Simulation summary

We ran a calculation of effective masses (r2SCAN on HSE06's structure, without spin-orbit coupling) on Li₂GeO₃ (lithium metagermanate) (space group Cmc2₁) and found that its minimum eigenvalue of the hole effective-mass tensor is 2.90 m₀, its maximum eigenvalue of the hole effective-mass tensor is 7.89 m₀, its vertical energy spacing from the valence band edge to the next band below is 0.00 eV, its minimum interband spacing to the next-higher band over near-edge electron states is 3.34 eV and its minimum energy spacing between the highest and second-highest valence bands near the band edge is 0.00 eV.

We ran r2SCAN+rVV10 on MgGe₂As₂S₂ (space group P-3m1) and found that its minimum eigenvalue of the hole effective-mass tensor is 0.54 m₀, its maximum eigenvalue of the hole effective-mass tensor is 2.09 m₀, its hole density-of-states effective mass is 1.24 m₀, its vertical energy spacing from the valence band edge to the next band below is 0.00 eV, its minimum energy spacing between the highest and second-highest valence bands near the band edge is 0.00 eV and its energy separation between the VBM and the opposite-spin valence band edge is 0.00 eV.

When Sr₂AlSbO₆ (space group Fm-3m) is calculated with a calculation of effective masses (r2SCAN on HSE06's structure, without spin-orbit coupling), the minimum eigenvalue of the hole effective-mass tensor is 1.71 m₀, the maximum eigenvalue of the hole effective-mass tensor is 1.71 m₀, the vertical energy spacing from the valence band edge to the next band below is 0.00 eV, the minimum interband spacing to the next-higher band over near-edge electron states is 2.79 eV, the minimum energy spacing between the highest and second-highest valence bands near the band edge is 0.00 eV and the abs(E_c↑ − E_c↓) is 0.00 eV.

We ran a calculation of effective masses (r2SCAN on HSE06's structure, without spin-orbit coupling) on CaB₃C₂N (space group Amm2) and found that its minimum eigenvalue of the hole effective-mass tensor is 0.28 m₀, its maximum eigenvalue of the hole effective-mass tensor is 1.46 m₀, its vertical energy spacing from the valence band edge to the next band below is 0.81 eV, its minimum interband spacing to the next-higher band over near-edge electron states is 0.91 eV, its minimum energy spacing between the highest and second-highest valence bands near the band edge is 0.71 eV and its direction-averaged effective mass of electrons or holes, whichever is heavier (r2SCAN) is 0.57 m₀.

We ran a calculation of effective masses (r2SCAN on HSE06's structure, without spin-orbit coupling) on CaGaAlO₄ (space group P1) and found that its minimum eigenvalue of the hole effective-mass tensor is 5.87 m₀, its maximum eigenvalue of the hole effective-mass tensor is 30.11 m₀, its vertical energy spacing from the valence band edge to the next band below is 0.19 eV, its minimum interband spacing to the next-higher band over near-edge electron states is 2.03 eV and its minimum energy spacing between the highest and second-highest valence bands near the band edge is 0.06 eV.

When La₃MgO₄N (space group P4/mmm) is calculated with a calculation of effective masses (r2SCAN on HSE06's structure, without spin-orbit coupling), the minimum eigenvalue of the hole effective-mass tensor is 0.60 m₀, the maximum eigenvalue of the hole effective-mass tensor is 6.08 m₀, the vertical energy spacing from the valence band edge to the next band below is 0.00 eV, the minimum interband spacing to the next-higher band over near-edge electron states is 1.09 eV, the minimum energy spacing between the highest and second-highest valence bands near the band edge is 0.00 eV and the direction-averaged effective mass of electrons or holes, whichever is heavier (r2SCAN) is 0.85 m₀.

We ran r2SCAN+D4 on MoO3 (space group I4mm) and found that its minimum eigenvalue of the hole effective-mass tensor is 1.04 m₀, its vertical energy spacing from the valence band edge to the next band below is 1.68 eV and its average in-plane m_h* is 1.04 m₀.

We ran a calculation of effective masses (r2SCAN on HSE06's structure, without spin-orbit coupling) on Sc₂TeO₆ (scandium tellurate) (space group P-31m) and found that its minimum eigenvalue of the hole effective-mass tensor is 0.641 m₀, its maximum eigenvalue of the hole effective-mass tensor is 3.516 m₀ and its vertical energy spacing from the valence band edge to the next band below is 0.60 eV.

When HgAs₂O₆ (space group P-31m) is calculated with a calculation of effective masses (r2SCAN on HSE06's structure, without spin-orbit coupling), the minimum eigenvalue of the hole effective-mass tensor is 0.73 m₀, the maximum eigenvalue of the hole effective-mass tensor is 1.34 m₀, the vertical energy spacing from the valence band edge to the next band below is 0.00 eV, the smallest r²SCAN direct gap between the first and second conduction bands near the band edge is 4.12 eV and the minimum energy spacing between the highest and second-highest valence bands near the band edge is 0.00 eV.

We ran a calculation of effective masses (r2SCAN on HSE06's structure, without spin-orbit coupling) on Ba₂TiPoO₆ (space group R-3) and found that its minimum eigenvalue of the hole effective-mass tensor is 0.42 m₀, its maximum eigenvalue of the hole effective-mass tensor is 0.43 m₀, its vertical energy spacing from the valence band edge to the next band below is 1.68 eV, its minimum interband spacing to the next-higher band over near-edge electron states is 0.07 eV and its minimum energy spacing between the highest and second-highest valence bands near the band edge is 1.49 eV.

When SrCdO₂ (space group R-3m) is calculated with a calculation of effective masses (r2SCAN on HSE06's structure, without spin-orbit coupling), the minimum eigenvalue of the hole effective-mass tensor is 1.25 m₀, the maximum eigenvalue of the hole effective-mass tensor is 1.52 m₀, the vertical energy spacing from the valence band edge to the next band below is 0.08 eV, the minimum interband spacing to the next-higher band over near-edge electron states is 4.24 eV and the minimum energy spacing between the highest and second-highest valence bands near the band edge is 0.00 eV.

We ran a calculation of effective masses (r2SCAN on HSE06's structure, without spin-orbit coupling) on GaBN₂ (space group I-42d) and found that its minimum eigenvalue of the hole effective-mass tensor is 0.82 m₀, its maximum eigenvalue of the hole effective-mass tensor is 0.91 m₀, its vertical energy spacing from the valence band edge to the next band below is 0.11 eV, its minimum interband spacing to the next-higher band over near-edge electron states is 1.03 eV and its minimum energy spacing between the highest and second-highest valence bands near the band edge is 0.04 eV.

We ran a calculation of effective masses (r2SCAN on HSE06's structure, without spin-orbit coupling) on CaMg₂P₂ (space group P-3m1) and found that its minimum eigenvalue of the hole effective-mass tensor is 0.25 m₀, its maximum eigenvalue of the hole effective-mass tensor is 1.18 m₀, its vertical energy spacing from the valence band edge to the next band below is 0.14 eV, its minimum interband spacing to the next-higher band over near-edge electron states is 1.30 eV and its minimum energy spacing between the highest and second-highest valence bands near the band edge is 0.06 eV.

When cubic barium stannate (space group Pm-3m) is calculated with a calculation of effective masses (r2SCAN on HSE06's structure, without spin-orbit coupling), the minimum eigenvalue of the hole effective-mass tensor is 1.93 m₀, the maximum eigenvalue of the hole effective-mass tensor is 1.93 m₀, the vertical energy spacing from the valence band edge to the next band below is 0.00 eV, the minimum interband spacing to the next-higher band over near-edge electron states is 3.84 eV and the minimum energy spacing between the highest and second-highest valence bands near the band edge is 0.00 eV.

We ran r2SCAN+D4 on LaBiS₂I₂ (space group Pmm2) and found that its minimum eigenvalue of the hole effective-mass tensor is 0.35 m₀, its maximum eigenvalue of the hole effective-mass tensor is 3.06 m₀, its vertical energy spacing from the valence band edge to the next band below is 0.56 eV and its mean in-plane effective mass of electrons m_e* is 0.20 m₀.

When SrAs₂O₆ (space group P-31m) is calculated with a calculation of effective masses (r2SCAN on HSE06's structure, without spin-orbit coupling), the minimum eigenvalue of the hole effective-mass tensor is 6.52 m₀, the maximum eigenvalue of the hole effective-mass tensor is 6.53 m₀, the vertical energy spacing from the valence band edge to the next band below is 0.19 eV, the minimum interband spacing to the next-higher band over near-edge electron states is 1.74 eV and the minimum energy spacing between the highest and second-highest valence bands near the band edge is 0.01 eV.

We ran a calculation of effective masses (r2SCAN on HSE06's structure, without spin-orbit coupling) on CsLuS₂ (space group P6₃/mmc) and found that its minimum eigenvalue of the hole effective-mass tensor is 0.91 m₀, its maximum eigenvalue of the hole effective-mass tensor is 3.83 m₀, its vertical energy spacing from the valence band edge to the next band below is 0.00 eV, its minimum interband spacing to the next-higher band over near-edge electron states is 0.36 eV, its minimum energy spacing between the highest and second-highest valence bands near the band edge is 0.00 eV and its direction-averaged effective mass of electrons or holes, whichever is heavier (r2SCAN) is 1.23 m₀.

When YCuTe₂ (space group P6₃mc) is calculated with a calculation of effective masses (r2SCAN on HSE06's structure, without spin-orbit coupling), the minimum eigenvalue of the hole effective-mass tensor is 0.319 m₀, the maximum eigenvalue of the hole effective-mass tensor is 0.856 m₀ and the vertical energy spacing from the valence band edge to the next band below is 0.03 eV.

We ran a calculation of effective masses (r2SCAN on HSE06's structure, without spin-orbit coupling) on rock-salt BaO (space group Fm-3m) and found that its minimum eigenvalue of the hole effective-mass tensor is 1.03 m₀, its maximum eigenvalue of the hole effective-mass tensor is 1.03 m₀, its vertical energy spacing from the valence band edge to the next band below is 0.24 eV, its minimum interband spacing to the next-higher band over near-edge electron states is 4.16 eV and its minimum energy spacing between the highest and second-highest valence bands near the band edge is 0.15 eV.

We ran a calculation of effective masses (r2SCAN on HSE06's structure, without spin-orbit coupling) on rhombohedral double perovskite Ba₂BiTaO₆ and found that its minimum eigenvalue of the hole effective-mass tensor is 0.41 m₀, its maximum eigenvalue of the hole effective-mass tensor is 0.54 m₀, its vertical energy spacing from the valence band edge to the next band below is 1.93 eV, its minimum interband spacing to the next-higher band over near-edge electron states is 0.36 eV and its minimum energy spacing between the highest and second-highest valence bands near the band edge is 1.50 eV.

When GaSeCl (space group Pnnm) is calculated with a calculation of effective masses (r2SCAN on HSE06+D3's structure, without spin-orbit coupling), the minimum eigenvalue of the hole effective-mass tensor is 1.03 m₀, the maximum eigenvalue of the hole effective-mass tensor is 4.41 m₀, the vertical energy spacing from the valence band edge to the next band below is 0.06 eV, the minimum interband spacing to the next-higher band over near-edge electron states is 0.36 eV and the minimum energy spacing between the highest and second-highest valence bands near the band edge is 0.00 eV.

When anti-Ruddlesden–Popper Ba4As2O (space group I4/mmm) is calculated with a calculation of effective masses (r2SCAN on HSE06's structure, without spin-orbit coupling), the minimum eigenvalue of the hole effective-mass tensor is 0.34 m₀, the maximum eigenvalue of the hole effective-mass tensor is 2.00 m₀, the vertical energy spacing from the valence band edge to the next band below is 0.00 eV, the minimum interband spacing to the next-higher band over near-edge electron states is 0.50 eV, the minimum energy spacing between the highest and second-highest valence bands near the band edge is 0.00 eV and the direction-averaged effective mass of electrons or holes, whichever is heavier (r2SCAN) is 0.47 m₀.

When BaCuSbSe₃ (space group P2₁/m) is calculated with a calculation of effective masses (r2SCAN on HSE06's structure, without spin-orbit coupling), the minimum eigenvalue of the hole effective-mass tensor is 0.44 m₀, the vertical energy spacing from the valence band edge to the next band below is 0.52 eV, the minimum interband spacing to the next-higher band over near-edge electron states is 0.57 eV, the minimum energy spacing between the highest and second-highest valence bands near the band edge is 0.20 eV and the direction-averaged effective mass of electrons or holes, whichever is heavier (r2SCAN) is 1.28 m₀.

We ran a calculation of effective masses (r2SCAN on HSE06+D3's structure, without spin-orbit coupling) on Hg3Se2Br2 (space group Pmc21) and found that its minimum eigenvalue of the hole effective-mass tensor is 0.19 m₀, its maximum eigenvalue of the hole effective-mass tensor is 31.3 m₀, its vertical energy spacing from the valence band edge to the next band below is 0.18 eV, its minimum interband spacing to the next-higher band over near-edge electron states is 1.26 eV and its minimum energy spacing between the highest and second-highest valence bands near the band edge is 0.10 eV.

When Cd₇In₂Te₁₀ (space group C2) is calculated with r2SCAN+rVV10, the minimum eigenvalue of the hole effective-mass tensor is 0.71 m₀, the maximum eigenvalue of the hole effective-mass tensor is 0.75 m₀, the hole density-of-states effective mass is 2.25 m₀, the vertical energy spacing from the valence band edge to the next band below is 0.00 eV, the minimum energy spacing between the highest and second-highest valence bands near the band edge is 0.00 eV and the energy separation between the VBM and the opposite-spin valence band edge is 0.00 eV.

When spinel MgSc2Se4 (space group Fd-3m) is calculated with a calculation of effective masses (r2SCAN on HSE06's structure, without spin-orbit coupling), the minimum eigenvalue of the hole effective-mass tensor is 0.85 m₀, the maximum eigenvalue of the hole effective-mass tensor is 0.85 m₀, the vertical energy spacing from the valence band edge to the next band below is 0.00 eV, the minimum interband spacing to the next-higher band over near-edge electron states is 0.19 eV, the minimum energy spacing between the highest and second-highest valence bands near the band edge is 0.00 eV and the direction-averaged effective mass of electrons or holes, whichever is heavier (r2SCAN) is 0.85 m₀.

When Cd₄BeS₅ (space group I-4) is calculated with a calculation of effective masses (r2SCAN on HSE06's structure, without spin-orbit coupling), the minimum eigenvalue of the hole effective-mass tensor is 0.98 m₀, the maximum eigenvalue of the hole effective-mass tensor is 1.09 m₀, the vertical energy spacing from the valence band edge to the next band below is 0.00 eV, the smallest r²SCAN direct gap between the first and second conduction bands near the band edge is 2.78 eV and the minimum energy spacing between the highest and second-highest valence bands near the band edge is 0.00 eV.

When K₃TlF₄ (space group Pm-3m) is calculated with a calculation of effective masses (r2SCAN on HSE06's structure, without spin-orbit coupling), the minimum eigenvalue of the hole effective-mass tensor is 0.63 m₀, the maximum eigenvalue of the hole effective-mass tensor is 0.63 m₀, the vertical energy spacing from the valence band edge to the next band below is 2.70 eV, the minimum interband spacing to the next-higher band over near-edge electron states is 1.08 eV, the minimum energy spacing between the highest and second-highest valence bands near the band edge is 2.59 eV and the direction-averaged effective mass of electrons or holes, whichever is heavier (r2SCAN) is 0.75 m₀.

When K₂ZnO₂ (space group Ibam) is calculated with a calculation of effective masses (r2SCAN on HSE06's structure, without spin-orbit coupling), the minimum eigenvalue of the hole effective-mass tensor is 3.15 m₀, the maximum eigenvalue of the hole effective-mass tensor is 11.66 m₀, the vertical energy spacing from the valence band edge to the next band below is 0.24 eV, the minimum interband spacing to the next-higher band over near-edge electron states is 3.29 eV and the minimum energy spacing between the highest and second-highest valence bands near the band edge is 0.13 eV.

We ran a calculation of effective masses (r2SCAN on HSE06's structure, without spin-orbit coupling) on NaTlO₂ (space group R-3m) and found that its minimum eigenvalue of the hole effective-mass tensor is 1.98 m₀, its maximum eigenvalue of the hole effective-mass tensor is 9.82 m₀, its vertical energy spacing from the valence band edge to the next band below is 0.00 eV, its minimum interband spacing to the next-higher band over near-edge electron states is 4.65 eV and its minimum energy spacing between the highest and second-highest valence bands near the band edge is 0.00 eV.

When ilmenite-type ZnSiO3 (space group R-3) is calculated with a calculation of effective masses (r2SCAN on HSE06's structure, without spin-orbit coupling), the minimum eigenvalue of the hole effective-mass tensor is 2.07 m₀, the maximum eigenvalue of the hole effective-mass tensor is 4.91 m₀, the vertical energy spacing from the valence band edge to the next band below is 0.16 eV, the minimum interband spacing to the next-higher band over near-edge electron states is 3.17 eV and the minimum energy spacing between the highest and second-highest valence bands near the band edge is 0.00 eV.

When alpha-lithium aluminate is calculated with a calculation of effective masses (r2SCAN on HSE06's structure, without spin-orbit coupling), the minimum eigenvalue of the hole effective-mass tensor is 0.91 m₀, the maximum eigenvalue of the hole effective-mass tensor is 4.09 m₀, the vertical energy spacing from the valence band edge to the next band below is 0.37 eV, the minimum interband spacing to the next-higher band over near-edge electron states is 1.87 eV and the minimum energy spacing between the highest and second-highest valence bands near the band edge is 0.04 eV.